compound, case, theory, remark, result
(010) 180° DW in polar Pca21-phase Hf0.375Zr0.625O2, "with the tetragonal pattern reversed and the polar layers in register, which is locally Pbca, one random arrangement of 168 sites", r2SCAN+rVV10, not checked against measurements, "wall energy -30 mJ/m²; mean barrier for the wall to move one step, held flat (with oxygen staying in its cation tetrahedron) 581 mJ/m²"
"O/TiN(111) (1 ML in bulk-continuation N sites, 1/3 of the O present as OH)", "O atom (bonded to Ti of the surface) of reacted N2O (split into N2 (with no bond to the surface) and O (on Ti)), coverage 1.08 per nm²", r2SCAN ΔSCF on r2SCAN+rVV10 geometries, "its lab check passed, but had no case like this; an idealized termination; other products may be lower", "core-level O 1s binding energy (from the Fermi level, calibrated to one measured line) 529.19 eV"
near-interface W_Ga with added H in a-SiO2/a-InGaZnO4 (model 2), 6.8 Å into the amorphous InGaZnO4 from interface 1, HISS, one site in one model; includes a wider rearrangement of the stack; an unsure charge correction; not checked against measurements, binding energy (positive if bound) relative to a free H atom (Fermi level at the VBM of amorphous InGaZnO4) 6.51 eV; binding energy (positive if bound) relative to a free H atom (Fermi level at mid-gap of amorphous InGaZnO4) 4.73 eV; binding energy (positive if bound) relative to a free H atom (Fermi level at the CBM of amorphous InGaZnO4) 2.96 eV
a-SiO2 (4.1 OH/nm²), "reaction [C2H3O2]* + HfCp2Me2 → Me* + [C2H3O2]Hf(C5H5)2Me (HfCp2Me2 = bis(cyclopentadienyl)dimethylhafnium) at a full inhibitor layer of acetic acid (bound by AcOH + OH* → C2H3O2* + H2O; 3.4 per nm²), less one molecule per cell,, 1.45 nm² cell, gas at 10 Pa", transition-state theory on ωB97M-V//r2SCAN+rVV10, "not checked against measurements; from a constrained structure, not a true saddle; one patch of a glass that a learned potential made; the slab has a lower form; the true top may be higher; with estimated vibrations", "log10 of the net rate per site in s⁻¹, ignoring competing reactions (150 °C) -13.2; log10 of the net rate per site in s⁻¹, ignoring competing reactions (250 °C) -11.1; log10 of the net rate per site in s⁻¹, ignoring competing reactions (350 °C) -9.6"